CaCdO$_8$S$_2$(010) surface (#38), 10.4 Å film by revPBE+D3 => E$_{vac}$ − E$_{VBM}$ 7.2 eV
SnSe, (110) film, about 11 Å thick, with S for the outermost Se by DFT-PBEsol (remark: doubtful: the k-mesh, or the interpolation on it, may be too coarse) => electron work function 4.1 eV